{"formula": "YSi5", "sg": "P-1, triclinic", "xc": "r2SCAN meta-GGA", "E_f [eV per atom]": -0.27}
{"formula": "B28C3", "sg": "P1, triclinic", "xc": "r2SCAN meta-GGA", "bulk elastic modulus [GPa]": 234}